DFT results

Task: estimate the rSCAN result for stannite-type Cu2CdGeTe4 (shear strain of +3% between the [110] and [001] directions) (remark: doubtful: the gap is so narrow that the bands may be crossed or inverted).
Answer: calculated energy gap 0.08 eV

Task: estimate the PET-MAD-S 1.6 (machine-learned potential) result for tetragonal In1 N6 Sc5 [P4/mmm].
Answer: c44 154.9 GPa, Poisson's ratio from the Hill-averaged bulk and shear moduli 0.195, longitudinal wave speed c_L in a polycrystal 8.784 km/s, polycrystalline transverse sound velocity 5.408 km/s and θ_D from the mean sound velocity 787.1 K